Simulation summary

ordered Sn0.25Si0.75O2 [P3, trigonal] | MACE-MPA-0+D3(BJ) (machine-learned potential) (remark: doubtful: the cell and its end members may not have kept one structure) | energy relative to the composition-weighted average of SiO2 and SnO2 in their P6322 forms: 10.60 meV/atom